Computed values

α-GaN, Li_i–Sc_Ga by HSE06 hybrid DFT => magnetic moment (q = +1) 0 μB
ZnGa4As4S (space group R3m), As vacancy, site 3a at 0 0 0.95 by r2SCAN with HSE06 band edges (remark: further charges may be stable) => no-phonon line energy for hole trapping by the defect in charge state 0 0.80 eV, reorganization energy for hole capture by the q = 0 defect 0.55 eV, mean phonon energy of the q → q + 1 hole-capture transition with q = 0 15 meV, classical barrier for nonradiative hole capture in charge state 0 0.03 eV
rutile SnO2 (space group P42/mnm), Ta_Sn–N_O by HSE06 hybrid DFT => metastable double donor level (+1/+2) above E_v 0.38 eV, metastable double donor level (+1/+2) below E_c 2.46 eV
GeV4Se8 (space group I-4m2), Ge and V on each other's sites, charge: 0 by r2SCAN meta-GGA => swap energy ΔE_swap for two nearby atoms 1.09 eV
NbKS2 (space group P63/mmc), H_i, at the chemical potential limit most favorable to the defect by r2SCAN with HSE06 band edges (remark: further charges may be stable) => ΔH_f (E_F = E_VBM + E_g/2) 1.66 eV
CaLi2GeO4 (space group I-42m), V_Ca by r2SCAN with HSE06 band edges => number of unpaired electrons in the -1 charge state 1, number of unpaired electrons in the -2 charge state 0.00
β-AlAgO2, Mn_Al, in equilibrium with the host's decomposition products by r2SCAN with HSE06 band edges (remark: further charges may be stable) => ΔH_f (E_F = E_VBM + E_g/2) 1.67 eV
β-Ga2O3, Mg_i migration, charge state +2 by RPA+ on HSE06's orbitals (remark: this method missed its lab check) => E_m along [0 1 0] 0.68 eV